Formula	Space group	Case	Theory	Remark	Result
H_i defect in amorphous In-Ga-Zn oxide, cation ratio In:Ga:Zn = 5:1:3	-	Δμ = 0 relative to ½H2, EF = CBM, sample 5 with 168 atoms	DD-PBE0	a learned potential made the glass; not checked against measurements; includes a lasting rearrangement of the glass	formation energy E_f at the most favorable site for OH with two neighboring trapped electrons at charge -1 0.05 eV
hydrogen transfer to the surface (Si2H6* → SiH3SiH2* + H*) on Si-terminated TaSi2(10-12) with an initial Si adatom density of 11.8 nm⁻²	-	lateral cell area: 1.53 nm²	harmonic transition-state theory on rev-vdW-DF2	this method missed its lab check on clean surfaces' barriers	log10 kf(200 °C) in s⁻¹ 5.7; log10 kf(300 °C) in s⁻¹ 6.8; log10 kf(400 °C) in s⁻¹ 7.6; log10 of the backward rate constant in site⁻¹ s⁻¹ at 300 °C and unit coverages -3.0; log10 of the reactive uptake coefficient per gas-surface collision at T = 300 °C -4.7
CO adsorbed on AlN(10-10), with one OH on each top Al and one H on each top N	-	coverage 1.08 per nm², intact	HSE06-D3//r2SCAN+rVV10	not checked against measurements; the surface is metastable, as it has a lower form	E_ads (negative for stable adsorption) -0.21 eV
aqueous cleavage of the Si-Si bond of SiH-Si at a corner of a ten-atom cage cut from silicon and capped with H, as on a (111) face (a cluster model of silicon) by HF with H3O⁺	-	direct reaction with 1 M pre-associated etchant without forming an adduct, 3 extra explicit solvent waters	r2SCAN-D4/SMD//B3LYP-D4	this method missed its lab check	reactant-complex free energy at 25 °C, referenced to the free reactants 32.9 kJ/mol; transition-state free energy relative to infinitely separated reactants at 25 °C (Si–F bond forms as Si–Si bond breaks, with 3 H transfers) 158.4 kJ/mol; ΔG of the product complex vs. separated reactants (25 °C) -8.8 kJ/mol
IGZO (InGaZnO4)	P2/m	vacancy–Si complex (VIn–SiGa), cations ordered, In site, first shell of 6 O with mean distance 2.19 Å, m_tot = 2 μB at q = +2 and 1 μB at q = +1	HSE06	the same atoms are lower as another defect; from an extrapolated curve; such barriers missed their lab check, and real ones can be far lower	classical activation energy for electron capture at charge +2, from the CC diagram 0.32 eV; activation barrier for capture of an electron at charge +2, Marcus model 0.41 eV; classical h⁺ capture barrier (CCD curve crossing, q_initial = +1) 0.07 eV; nonradiative hole capture barrier in the Marcus approximation, charge state +1 before capture 0.08 eV
ruthenium (Ru)	P63/mmc	C-N interstitial pair, supercell, N_sites = 96	r2SCAN	not checked against measurements; may not be converged with the k-mesh	maximum binding energy among the configurations examined (attraction positive) 0.019 eV
Zn2SiO4 with an amorphous structure	-	reaction Zn-O + HF → Zn-F + H-O of one molecule with one Zn-O bond, at one representative 1.95 Å Zn–O bond, attacked Zn coordinated by 4 O, leaving O by 1 Si and 2 Zn at 109° and 135° to that bond	PBE0-D3(BJ) on r2SCAN+rVV10 geometries	the same calculation in r2SCAN+rVV10 missed its lab check on reaction energies; a learned potential made the glass; other bonds change too; the search is unsure in glasses with a metal; the attacked bond doesn't fully break	ΔE_rxn (vs. free molecule + empty glass, negative = favourable) 0.52 eV
dimerized silicon (100)-(2×1) with one Si–H bond per dimer atom	-	reaction Si-H* + W(NtBu)2(NMe2)2 → Si-NMe2* + WH(NtBu)2(NMe2) (ligand's swap with surface hydrogen), lateral cell size 1.18 nm²	r2SCAN+rVV10	its k-points omit Γ, so the gap may be too wide	ε_HOMO of the starting slab relative to the vacuum level -5.25 eV; E_LUMO − E_vac of the slab before reaction -3.56 eV; energy of the slab's highest occupied state with respect to vacuum after reaction and desorption of any gaseous byproduct -4.89 eV
dimerized Ge(100)-(2×1) with one terminal Ge-H bond per dimer atom	-	etch step (*Ge)GeCl3 → *GeCl + GeCl2(g) (GeCl2 leaving; once the site has reacted with 2 HCl), 1.28 nm² slab model	r2SCAN+rVV10	may include the relief of strain in an etched pit	zero-point contribution to the reaction energy, to separated products -0.04 eV
2H-MoS2 (space group P63/mmc) with I replacing 2.08% of the S atoms (7.7×10²⁰ cm⁻³)	-	bulk layered host at its undoped r2SCAN+rVV10 lattice constants, regularly spaced neutral dopants, without spin-orbit effects	LAK on r2SCAN+rVV10 geometries	not checked against measurements; its carriers are neither clearly free nor bound	rms electron–defect scattering matrix element of the dopant multiplied by supercell volume Ω, for q = 1.32 Å⁻¹ at 0.00 eV from the conduction band edge 28 eV Å³
tetragonal rutile tin dioxide	-	C-for-O substitution (CO), net spin moment: 0 μB for charge +6, 1 μB for charge +5	r2SCAN	it has rearranged away from the named sites; the same atoms are lower as another defect; one charge is never the lowest (negative U); an unsure charge correction; this method missed its lab check	(6+/5+) thermodynamic transition level above the valence band edge 0.35 eV; (6+/5+) thermodynamic transition level below the conduction band edge 1.43 eV
orthorhombic-phase Hf0.5Zr0.5O2 with TiN(111) top and bottom electrodes	-	Ti atom (bonded to 3 N at 2.07 to 2.13 Å, 1 O at 2.16 Å and 1 Hf at 3.43 Å; 2.0 Å from the defect's centre; in the electrode's outer plane that the polarization points away from) at an O vacancy (1.4 Å outside the electrode's outer plane that the polarization points away from) in a stack	r2SCAN ΔSCF	atoms' shifts narrowly missed their lab check; one small model of the interface; the stack's own moments are left out	Ti 2p core-level shift (CLS) referenced to the same atom in the defect-free cell -0.20 eV
Si–Ge bond cleavage in SiF3-Ge(GeH3)3 (a cluster model of SiGe) by OH⁻ in aqueous solution	-	plus 3 explicit H2O, etchant conc. 1 M, proceeding associatively	LC-ωPBE-D3(BJ)/SMD//B3LYP-D4	this method missed its lab check	Gibbs energy of the fourth intermediate relative to the separated reactants, with the bond broken and a new group on the center, 25 °C -25.6 kJ/mol; ΔG of the product complex vs. separated reactants (25 °C) -140.5 kJ/mol
acidic hydrolytic cleavage of the Ge-Ge linkage in the Ge cluster model GeH(GeH3)2-GeH3 with aqueous H3O⁺	-	dissociative mechanism, 3 additional explicit waters, etchant concentration 1 mol/L	ωB97M-V/SMD//B3LYP-D4	this method missed its lab check	electronic energy ΔE of the prereaction complex referenced to the free reactants -27.4 kJ/mol; electronic energy of the first transition state relative to the separated reactants (Ge-Ge breaks and H transfer) 144.3 kJ/mol; electronic energy of the intermediate relative to the separated reactants (with the bond broken and nothing in its place) 83.9 kJ/mol; electronic energy change from the isolated reactants to the product complex -9.4 kJ/mol
V(N(CH3)2)4 + H → V(CH3NCH2)(N(CH3)2)3 + H2 in the gas phase	-	-	ωB97M-V//ωB97X-D3(BJ)	this method missed its lab check on activation energies	enthalpy barrier at 298 K with respect to the free reactants on the triplet potential energy surface 8.8 kJ/mol
amorphous Si2N2O with NH2, OH and NH surface densities of 1.7, 3.4 and 3.4 nm⁻², respectively	-	etch step (*NH)(*O)SiF2 + HCl(g) → (*NH)SiClF2 + *OH (HCl breaking the Si-O back bond; once the site has reacted with 1 HF), at the Si coordinated before reaction to two F (1.58, 1.60 Å), one O (1.62 Å) and one N (1.68 Å), the 1.62 Å bond breaking, 1.18 nm² cell	RPBE//r2SCAN+rVV10	not checked against measurements; its edge-sharing tetrahedra may be unusually reactive; one patch of a glass that a learned potential made; one site of one small amorphous model; the surface is metastable, as it has a lower form	energy of reaction (infinitely separated reactants to product) 0.34 eV
gas-phase conversion of BBrF2 to BF3 via protonolysis by HF with release of HBr	-	-	r2SCAN-D4//ωB97X-D3(BJ)	the same calculation in ωB97M-V missed its lab check on activation energies	singlet TS enthalpy relative to isolated reactants (T = 298 K) 17.9 kJ/mol
Cl2 on the clean bixbyite Y2O3(111) surface	-	adsorbed without dissociation, 0.52/nm²	ωB97M-V//r2SCAN+rVV10	not checked against measurements; at best metastable, as a reacted form is lower in r2SCAN+rVV10	E_ads (negative for stable adsorption) -0.54 eV
zinc-blende SiGe	F-43m	Ni-for-Si substitution (NiSi), an ordered alloy, charge +1, spin 1/2, about C3v symmetry, nucleus: Ge with 1 Ni at 2.31 Å and 3 Si at 2.41 Å, 2.31 Å from the atom with the most spin	DD-PBE0 on HSE06 geometries	sensitive to the k-mesh	Voronoi spin population of the atom 0.160 electrons
the reaction Al(CH3)2ClF* + ZrF3* → Zr(CH3)F3* + Al(CH3)ClF* on Al-terminated D023-ZrAl3(110)	-	-	r2SCAN+rVV10//rev-vdW-DF2	this method puts whole depositions too far uphill	ΔrE for separately adsorbed species -0.90 eV
reaction Ni(CH2CHCH2)2(g) + 3 [Al(CH3)2Cl]2(g) + 5/2 H2(g) → NiAl(s) + 2 Al(CH2CHCH2)(CH3)2(g) + 3 Al(CH3)Cl2(g) + 5 CH4(g)	-	-	RPBE//rev-vdW-DF2	this method missed its lab check, putting depositions too far uphill	electronic energy of reaction -1.93 eV; Gibbs reaction energy at 200 °C, all gases at 1 bar each -4.18 eV; Gibbs reaction energy at 300 °C, all gases at 1 bar each -4.69 eV; Gibbs reaction energy at 400 °C, all gases at 1 bar each -5.19 eV
N interstitial at the Σ3 (111)[1-10] symmetric tilt grain boundary in CsCl-type IrAl	-	area per solute atom of 0.62 nm²	RPBE	not checked against measurements	most negative segregation energy from an interstitial site in bulk IrAl (negative if segregation is favoured) -1.99 eV
α-cristobalite SiO2(101) slab with single (Q3) silanols at a coverage of 4.9 nm⁻²	-	C atom (in a molecule with no bond to the surface; bonded to 3 H and N; one of 4 alike) of intact adsorbed W(NtBu)2(NMe2)2, coverage 0.61 × 10¹⁴ cm⁻²	PBEsol ΔSCF on r2SCAN+rVV10 geometries	its lab check passed, but had no case like this	binding energy Eb of the carbon 1s level with respect to the vacuum level of the surface without adsorbates (calibrated to one measured line) 290.77 eV
near-interface Si vacancy at nitrided SiO2 on the polar faces of 4H-SiC	-	3.2 Å into the 4H-SiC from interface 1, the Si face, (0001), of 4H-SiC against nitrided SiO2, at a site bonded to 4 C	HSE06	one site in one model; the defect moves or rebonds away from this site; a broken-symmetry spin state; this method missed its lab check	disproportionation energy U_eff for 2 D^q → D^(q+1) + D^(q−1), q = -1 -0.11 eV
reconstructed a-Al2O3 surface with F	-	one impact of a neutral 25 eV Ar atom, incident along the surface normal, aim point 0.1 Å from the topmost Al, trajectory 0.84 Å from F (1.3 Å above the top) and 0.10 Å from a top Al, T = 0 K	r2SCAN molecular dynamics	not checked against measurements; one trajectory, not a mean; a learned potential made the glass	final kinetic energy of the scattered Ar atom 1.15 eV; scattered Ar energy normalized to its incident energy 4.6 %; θ_out of reflected Ar w.r.t. the surface normal 42 deg; angle between the incident and final velocities of the scattered Ar 138 deg
CH3C(CH2)CH3 on η2-CuAl(001), Al/Cu termination, axes chosen so that b < c < a	-	-	detailed balance with unit sticking on optB88-vdW//rev-vdW-DF2	the same calculation in rev-vdW-DF2 missed its lab check on binding energies	desorption rate constant at 200 °C, log10(k/s⁻¹) 4.6; desorption rate constant at 300 °C, log10(k/s⁻¹) 6.9; desorption rate constant at 400 °C, log10(k/s⁻¹) 8.4
HZO (HfZrO4)	Pc	H–F complex (H_i–F_O), O position, neighbour shell 1 Hf + 2 Zr averaging 2.11 Å, spin moment 1 μB at q = -1, 0 μB at q = -2	HISS	one charge is never the lowest (negative U); one vibration describes it poorly; such values missed their lab check	Huang-Rhys parameter for charge state -1, from the relaxed geometry of charge state -2 44; energy of the effective phonon mode at charge -1, 1D configuration coordinate for the -1/-2 transition 30 meV; energy of the effective phonon mode at charge -2, 1D configuration coordinate for the -1/-2 transition 29 meV
the aqueous oxidation of the Ge-Si bond of GeH3-SiH3 (a cluster model of SiGe) by H2O2 with F⁻	-	3 further explicit waters, etchant at 1 mol/L, its parts already together, multistep oxidation	r2SCAN-D4/SMD//B3LYP-D4	this method missed its lab check	ΔG of the product complex vs. separated reactants (25 °C) -389.1 kJ/mol
hydroxylated m-HfO2(-111) with 2.3 terminal and 2.3 bridging OH groups per nm²	-	band of the Hf-O stretch of O bonded to Hf and Si (mixed with the bend of SiH bonded to Hf and two O; the lower in wavenumber of 2 such; one mode per cell) at the reacting site after the step O-H* + SiH3(NSi2H6) → O-SiH3* + disilazane, A_cell = 1.3 nm²	r2SCAN+rVV10	not checked against measurements; the product may have lower forms; less sure, as it couples to atoms that were held	integrated IR absorption intensity per cell, polarised along the surface normal 5.4 km/mol
Al substituting for Zr paired with an O vacancy at the 180° domain wall on (010) in polar orthorhombic (Pca2₁) ZrO2	-	sign change of the tetragonal order parameter at a locally Pbca wall, polar sheets in register, charge +1 defect at (x, y, z) = (0, 0, 0) and (-0.25, -0.25, -0.25) of the nonpolar parent cell, 3-fold O site, one such defect every 54 Å² of wall, O crosses the metal plane during wall migration	LDA on r2SCAN+rVV10 geometries	not checked against measurements	energy barrier for moving the defect-free domain wall over the same wall area 0.690 eV
a-In-Ga-O (cation ratio In:Ga = 2:1)	-	O atom (neighbours Ga at 1.97 Å (which has 4 O), Ga at 2.10 Å (5 O), In at 2.12 Å (6 O), In at 2.23 Å (7 O); 1.89 Å from the defect) at an O vacancy (charge +2; the missing O was bonded to 2 In and 1 Ga; nearest metals Ga at 2.0 Å, In at 2.3 Å, In at 2.5 Å, Ga at 2.7 Å and In at 3.0 Å)	LAK with a full core hole on r2SCAN geometries	such values missed their lab check; a learned potential made the glass	shift in the O K-edge absorption threshold with respect to the same atom without the defect 0.69 eV; ΔE_centroid (O K-edge XAS, relative to the same atom without the defect) -0.83 eV
wurtzite zinc oxide	P63mc	vacancy–N complex (VZn–NO), spin-polarized, total moment 2 μB at charge state +1 and 1 μB at charge state 0, not the lowest-energy structure but a metastable one at charge state +1	DD-r2SCAN + one-dimensional multiphonon theory with HSE06 coupling	one charge is never the lowest (negative U); from an extrapolated curve; other routes probably dominate; such values missed their lab check badly, and real capture can be far faster	direct non-radiative multiphonon capture cross-section for electrons at 300 K, defect initially in charge state +1 1.8e-17 cm²